CuSnO2 in P4mm; MS2 (remark: doubtful); density of states within about 0.2 eV of the Fermi level 0.336 states/eV per atom; mean Fermi velocity 4.002 10⁵ m/s
Fe3Ni5Zn2 in P4/mmm, +0.75% biaxial strain in the (001) plane; PBE; density of states within about 0.2 eV of the Fermi level 0.612 states/eV per atom; spin polarisation near the Fermi level -40.55 %; largest spin moment on one atom 2.697 μB; energy relative to the unstrained cell 0.664 meV/atom; mean in-plane stress, positive in tension 1.395 GPa
Au₂CuAl in P-6m2, at 4 GPa; PBEsol (remark: doubtful); density of states within about 0.2 eV of the Fermi level 0.226 states/eV per atom
SrCaRu2O6 in I-42m, at 12 GPa; vdW-DF; density of states within about 0.2 eV of the Fermi level 0.566 states/eV per atom; spin polarisation near the Fermi level -26.82 %; largest spin moment on one atom 1.082 μB
YPt₂PbP in P4/nmm; r²SCAN; density of states within about 0.2 eV of the Fermi level 0.383 states/eV per atom
BiSb in Fm-3m; r²SCAN (remark: doubtful); density of states within about 0.2 eV of the Fermi level 0.235 states/eV per atom; mean Fermi velocity 6.912 10⁵ m/s
AgSn in Pm-3m; r2SCAN+D3(BJ); density of states within about 0.2 eV of the Fermi level 0.335 states/eV per atom
RuCoMnNi in Pmmm; PBEsol; density of states within about 0.2 eV of the Fermi level 1.540 states/eV per atom; mean Fermi velocity 2.262 10⁵ m/s; spin polarisation near the Fermi level 33.84 %; largest spin moment on one atom 2.465 μB